a-Si₃N₄ with 4.3 NH₂/nm² and 4.3 NH/nm², 1-octanethiol adsorbed, A = 2.33 nm² per cell | r2SCAN+rVV10 (remark: one patch of a glass that a learned potential made; the slab has a lower form) | closest H···N contact, H of the molecule to N of the surface 2.00 Å | closest S···H contact, S of the molecule to H of the surface 2.45 Å | net QTAIM (Bader) charge of the adsorbed species -0.05 e